Simulation summary

formula; system; functional; remark; result
polar orthorhombic (Pca21) HfO2 with uncompensated vacancies on 1.56% of the O sites; (111) film at +2% biaxial strain, Hf32O63 cell, lowest unconstrained path found for polarization reversal in 32 formula units; HSE06 on r²SCAN+rVV10 geometries; the saddle is unconfirmed; theoretical energy gap (at the transition state) 2.68 eV
hcp Ru (112̄3)[11̄00] symmetric tilt grain boundary containing C; on an Ru site in the boundary plane, one solute per 0.83 nm²; r²SCAN; "this method missed its lab check; the solute relaxes over 1 Å off that site"; E_seg vs. interstitial solute in bulk Ru (E_seg < 0: segregation favored) 0.37 eV